Task: estimate the r2SCAN+rVV10 result for EtSH adsorbed on Si(110), with one H on each top Si atom (molecular adsorption, coverage 0.80 nm⁻²) (remark: not checked against measurements).
Answer: E_ads (negative for stable adsorption) -0.28 eV